First-principles data

aqueous Si-N bond scission in Si(OH)₂F-NHSiH₃ (a cluster representing silicon nitride) by HF in the presence of H₃O⁺, extra explicit H2O: 3, etchant: 1 mol/L, preassociated, mechanism: associative | PBE0-D3(BJ)/SMD//B3LYP-D4 (remark: this method missed its lab check) | Gibbs energy change ΔG for forming the prereaction complex from the separated reactants at 25 °C: 22.8 kJ/mol
α-Al₂O₃(11̄02) (initially bare) after replacement of 1.6 O/nm² with 2 Br per O, reaction O(surface) + Br2(g) → 2 Br(surface) + 1/2 O2(g), 1.22 nm² surface cell | rev-vdW-DF2//r2SCAN+rVV10 (remark: not checked against measurements; a rebuilt layer, which a real surface needn't reach) | average reaction energy from zero to this coverage: 0.33 eV
free-standing wurtzite (P6_3mc) AlN(0001) slab with 7 cation layers, 2×2 cell, 3 OH⁻ on the positive face and 3 H⁺ on the negative face, 1 La substituting Al per 33 Å² cell, dopants in the outermost cation layer of the positive face | r2SCAN+rVV10 (remark: not checked against measurements; includes a lasting rearrangement of the host) | average effective coordination number (ECN) of lanthanum atoms: 5.3 | mean La bond distance: 2.478 Å | avg. La partial charge (Bader): 2.14 e | mean bond-vector change far from the dopant atoms: 0.00 Å
the aqueous equilibrium [Cr(C3H2O4)(H2O)4]⁺ ⇌ [Cr(C3H2O4)(OH)(H2O)3] + H⁺, ligand, in any protonation state: malonate | PBE0-D3(BJ)/SMD//B3LYP-D4 with 12 explicit outer waters (remark: the same calculation in ωB97M-V/SMD missed its lab check; the method's mean absolute error on like measurements is 2.2 log units) | pK_a at 25 °C: 6.6